First-principles data

r²SCAN+rVV10 predicts that BaLaAgTeS2 in Cmcm has a field gradient Vzz (La) of 7.11 ×10²¹ V/m², a field gradient's asymmetry (La) of 0.99, a quadrupole coupling size (La) of 35.4 MHz, a highest NQR line (La) of 6.80 MHz, a field gradient Vzz (Te) of -13.1 ×10²¹ V/m² and a field gradient's asymmetry (Te) of 0.17.
r²SCAN+rVV10 predicts that LaBa4S5 in I4/m has a field gradient Vzz (Ba) of 4.19 ×10²¹ V/m², a field gradient's asymmetry (Ba) of 0.08, a quadrupole coupling size (Ba) of 23.9 MHz, a highest NQR line (Ba) of 12.0 MHz, a field gradient Vzz (La) of 9.72 ×10²¹ V/m² and a field gradient's asymmetry (La) of 0.00.
r2SCAN gives Pt4RhCa2Ge3 in P-4m2 a field gradient Vzz (Ca) of 1.65 ×10²¹ V/m², a field gradient's asymmetry (Ca) of 0.51, a quadrupole coupling size (Ca) of 1.63 MHz, a highest NQR line (Ca) of 0.340 MHz, a field gradient Vzz (Rh) of -5.35 ×10²¹ V/m² and a field gradient's asymmetry (Rh) of 0.00.
r2SCAN predicts that BiKTeO6 in P312 has a field gradient Vzz (K) of -1.54 ×10²¹ V/m², a field gradient's asymmetry (K) of 0.00, a quadrupole coupling size (K) of 2.25 MHz, a highest NQR line (K) of 1.12 MHz, a field gradient Vzz (Bi) of 16.8 ×10²¹ V/m² and a field gradient's asymmetry (Bi) of 0.00.